Q: What does r2SCAN-D4/SMD//B3LYP-D4 give for In–P bond cleavage in InCl2(H2O)-PH2 (a cluster model of InP) by HBr in aqueous solution (3 more waters included explicitly, 1 mol dm⁻³ etchant with its components already associated, metal first takes up the new ligand) (remark: this method missed its lab check; the change with temperature is unreliable; the metal has fewer neighbors than in many solids, so may react far more easily than its film; the metal may hold too few waters; ωB97M-V's barriers on metals are below measured ones)?
A: The log10 of the Eyring rate per bond in s⁻¹ (80 °C, 1 mol/L of preassociated etchant) is 7.3.

Q: What does PBE0-D3(BJ)/SMD//B3LYP-D4 give for the aqueous PO(OH)2-OPO(OH)2 + OH⁻ reaction (P–O cleavage, cluster model of phosphosilicate glass) (dissociative route in 1 M etchant with 3 extra explicit solvent waters) (remark: this method missed its lab check; the change with temperature is unreliable)?
A: The log10 of the Eyring rate per bond in s⁻¹ (80 °C, 1 mol/L of etchant) is -4.2.

Task: estimate the PBE0-D3(BJ)/SMD//B3LYP-D4 result for the aqueous cleavage of the Ge-H bond of GeH(GeH3)F-H (a cluster model of germanium) by F⁻ (3 further explicit waters, etchant at 1 mol/L, associative path) (remark: this method missed its lab check; the change with temperature is unreliable; a lower path may exist; ωB97M-V's barriers for Ge and SiGe are far above those from measured etch rates).
Answer: log10 of the Eyring rate per bond in s⁻¹ (80 °C, 1 mol/L of etchant) -11.6

Q: What does ωB97M-V/C-PCM//B3LYP-D4 give for the aqueous GeCl(OH)2-OGeH3 + F⁻ reaction (Ge–O cleavage, GeO2 cluster model) (3 added explicit waters, c(etchant) = 1 mol/L, along the associative path) (remark: this method missed its lab check; the change with temperature is unreliable)?
A: The log10 of the Eyring rate per bond in s⁻¹ (80 °C, 1 mol/L of etchant) is 4.1.